Simulation summary

[MEAM (force field)] PdV5 (#65), -1.5% uniaxial strain parallel to [001] (remark: doubtful: it relaxed to a cell whose proportions differ from the given one's by over 8%; without LO-TO splitting): highest optical phonon frequency at Γ = 291 cm^-1
[DFT (LDA)] Pt2CdZn (Pmmm), on the lattice of Pt2AgZn: D(E) averaged from about 0.2 eV below to about 0.2 eV above E_F = 0.242 states/eV per atom, average v_F = 10.10 10⁵ m/s
[DFT-r2SCAN] NaCl-type chromium monocarbide, (110) biaxial strain, ε = +0.8%: volume = 9 Å^3/atom
[DFT-r2SCAN] AlCuPtTa (#216): density = 12.93 g cm⁻³, mean NN distance = 2.690 Å, lattice constant a = 6.211 Å, mean bond length between the Ta site and its 8 nearest neighbours = 2.690 Å
[rVV10] WMo2S4Te2 (Cm), -1% uniaxial strain along [010]: lattice constant a = 13.44 Å, unit cell dimension b = 3.305 Å, c = 10.29 Å, density = 6.636 g cm⁻³, mean NN distance = 2.503 Å, smallest first-neighbour distance of sulfur = 2.420 Å
[PET-MAD-S 1.6 (machine-learned potential)] Rh3Ti (#221), under uniaxial strain of +3% in the [111] direction, other dimensions fixed: E(ε) − E(0) = 15.88 meV atom⁻¹, longitudinal stress in uniaxial tension (+) or compression (−) = 11.66 GPa
[vdW-DF-C09] MnFe2Pd3 (P4/mmm), on the lattice of MnFe2Co3: magnetic moment = 1.7 Bohr magnetons per atom
[BEEF-vdW] AlAsNTl (#160): E_form = 0.1 eV atom⁻¹
[DFT-r2SCAN] Cd4MgS4Se (#82): harmonic mean of the directional hole effective masses = 0.429 mₑ, maximum zone-centre vibrational frequency of the computational cell = 335.4 cm^-1, alloy formation enthalpy from the I-4 parent compounds MgCd4S5 and MgCd4Se5 = -2.136 meV atom⁻¹
[DFT (LDA)] CrIn2N3Y6 (#12) (remark: doubtful: it includes the strain energy of another functional's geometry): E_form = -1.1 eV atom⁻¹
[revTPSS] AlC2Ti (#123): E_form = -0.2 eV atom⁻¹
[PET-OMAD-S (machine-learned potential)] AlCd4InSi2Sr2 (#5), at 0.5 GPa: lowest optical phonon frequency at Γ (imaginary shown as negative) = 50.45 cm^-1
[PBEsol+SOC] Cu2Ge2MgSr (#164), constrained to the SrMgZn2Ge2 lattice: D(E) averaged from about 0.2 eV below to about 0.2 eV above E_F = 0.489 states/eV per atom
[DFT-PBEsol] Mg4PbSe3Te2 (#8): mean bond length between the Mg site and its 4 nearest neighbours = 2.674 Å
[EAM (force field)] Ta6NiPt3 (Amm2), +0.75% biaxial strain in the (100) plane (remark: without LO-TO splitting): highest optical phonon frequency at Γ = 173 cm^-1
[DFT-r2SCAN] HfInNiRh (#216): E_form = -0.6 eV atom⁻¹